With HSE06 hybrid DFT, we obtain for an Ar interstitial in cubic ordered ZnSe0.25S0.75 (P-43m, cubic) (alloy with ordered site occupancies) a closest argon–zinc distance, charge state +2 of 2.66 Å and a closest argon–zinc distance, charge state 0 of 2.43 Å.